{"formula": "exit-channel complex of the protolysis ScH₂Br(g) + H₂(g) → ScH₃(g) + HBr(g)", "case": "multiplicity = 1", "xc": "PBE0-D3(BJ)//ωB97X-D3(BJ)", "remark": "not checked against measurements", "enthalpy at 298 K with respect to the infinitely separated reactants [kJ mol⁻¹]": 178.0}
{"formula": "amorphous In-Ga-Zn oxide (In:Ga:Zn = 2:1:2)", "case": "O atom (of a hydroxyl; neighbours In at 2.07 Å (which has 6 O), In at 2.17 Å (5 O); H at 0.979 Å; 0.98 Å from the defect) at interstitial H (charge +1; as a hydroxyl; nearest metals In at 2.5 Å, In at 2.5 Å, In at 2.7 Å, Zn at 3.0 Å and In at 3.3 Å), 1 eV broadening, energy scale calibrated to ZnO's measured peak", "xc": "r2SCAN with a full core hole", "remark": "not checked against measurements; a learned potential made the glass", "O K-edge absorption cross section at the 1st of 3 peaks [Mb]": 0.84, "σ_abs at O K-edge peak 2 of 3 [Mb]": 1.05, "oxygen K-edge X-ray absorption cross section at peak 3 of 3 [Mb]": 1.11}
{"formula": "surface-hydroxylated α-Al₂O₃(0001) with bridge-bonded OH at an areal density of 15.3 nm⁻²", "case": "band of the bend of OH bonded to two Al (the 2nd highest in wavenumber of 4 such; 2 modes per cell) at the reacting site after the step O-H* + MoF6 → O-MoF5* + HF, 1.4 nm² per periodic cell", "xc": "rev-vdW-DF2", "remark": "not checked against measurements; the product may have lower forms", "IR intensity per cell with the field normal to the surface [km/mol]": 29}
{"formula": "Ag in place of one Si atom 4.5 Å below the Mo/Si-terminated tetragonal MoSi2(110) surface", "xc": "r2SCAN+rVV10 on rescaled rev-vdW-DF2 geometries", "remark": "the same calculation in rev-vdW-DF2 missed its lab check on pure metals; run without spin, though it may be magnetic", "substitution energy of Ag for Si relative to bulk Ag and bulk Si [eV]": 3.36}
{"formula": "LiNbO3-type LiTaO₃", "case": "point defect B_O, atoms exchanged with reservoirs of the pure elements", "xc": "HSE", "remark": "an unsure finite-size correction; not checked against measurements", "midgap formation energy [eV]": 0.44}
{"formula": "amorphous InGaO_x (In/Ga = 1/2)", "case": "O atom (bonded to 2 Ga at 1.77 to 1.78 Å), defect-free, melt-quenched sample 6", "xc": "HSE06 on r2SCAN geometries", "remark": "such values missed their lab check; a learned potential made the glass", "electric quadrupole coupling constant C_Q of the O-17 nucleus [MHz]": -6.91}
{"formula": "clean anatase TiO₂(101) surface", "case": "etch step *Ti + *OH + HBr(g) → *Ti-Br + H2O(g) (HBr turning OH into H2O; once the site has reacted with 1 HBr), A_cell = 1.16 nm²", "xc": "rev-vdW-DF2//r2SCAN+rVV10", "remark": "not checked against measurements; includes a rearrangement after desorption", "desorption energy E_des of the volatile product [eV]": 0.66}
{"formula": "adsorbate-free Co(0001)", "case": "surface Co atom (bonded to 9 Co, and to Br of the adsorbate; 0.1 Å above the adsorbate-free surface's top heavy atom; one of 6 alike) beside reacted Br2 (split into 2 × Br (on Co)), at a coverage of 1.19/nm²", "xc": "r2SCAN+rVV10", "remark": "other products may be lower", "minimum bond distance r_min(Co–Co) [Å]": 2.42, "max. Co-Co bond distance [Å]": 2.55, "interatomic distance of the Co-Br bond (substrate to adsorbate) [Å]": 2.47}
{"formula": "Sr,Nb:Hf₀.₅Zr₀.₅O₂, orthorhombic Pbcn, 6.25% Sr + 12.5% Nb on cation sites", "case": "stress-free, Hf₁₃Zr₁₃Nb₄Sr₂O₆₄ SQS supercell, one configuration", "xc": "r2SCAN+rVV10", "effective coordination number of Nb": 5.4, "mean interatomic distance from Nb to its bonded neighbors [Å]": 1.982, "effective coordination number of Hf": 5.9, "mean interatomic distance from Hf to its bonded neighbors [Å]": 2.097, "effective coordination number of Zr": 5.7, "mean interatomic distance from Zr to its bonded neighbors [Å]": 2.093}
{"formula": "reaction AlH(N(CH3)2)2* → AlH(N(CH3)2)* + N(CH3)2* on Al-terminated NiAl(100)", "xc": "rev-vdW-DF2", "remark": "this method missed its lab check", "intrinsic activation energy of the surface step, from the adsorbed reactant [eV]": 0.87, "ETS relative to the gas-phase reactant [eV]": -2.58}
{"formula": "Al(CH3)2 adsorbed on Al/Sc-terminated Al3Sc(111) precovered with 8.6 Cl per nm²", "case": "1.16 nm² cell", "xc": "RPBE//rev-vdW-DF2", "remark": "the same calculation in rev-vdW-DF2 missed its lab check on clean surfaces; the layer rearranges into a higher form than its reference, and a lower one may exist; it binds differently on the clean surface", "adsorption energy difference from the bare surface (positive if weaker) [eV]": 0.07}
{"formula": "rutile GeO₂ (P42/mnm) containing 2.2×10²¹ cm⁻³ substitutional Si on Ge sites (6.25% site fraction)", "case": "neutral dopants arranged periodically, fixed undoped r2SCAN cell, without spin-orbit interaction", "xc": "TASK on r2SCAN geometries", "remark": "the same calculation in HSE06 missed its lab check", "calculated dopant-induced band-gap change ΔEg between host-derived band edges [eV]": 0.012}